Q: What does harmonic transition-state theory on r2SCAN+rVV10//rev-vdW-DF2 give for Ir–acac bond scission in Ir(acac)(CO)2* yielding Ir(CO)2* + acac* on Ir(211) precovered by 2.2 Si per nm² (1.82 nm² cell, acac: acetylacetonate) (remark: the same calculation in rev-vdW-DF2 missed its lab check on clean surfaces' barriers; the saddle has no imaginary mode on a rigid slab; may be too fast, as any rise to the separated fragments isn't counted)?
A: The log10 of the forward rate constant in s⁻¹ (200 °C) is 6.9, the log10 of the forward rate constant in s⁻¹ (300 °C) is 8.2, the log10 of the forward rate constant in s⁻¹ (400 °C) is 9.2 and the log10 of the reaction probability per collision from the gas (300 °C) is 0.0.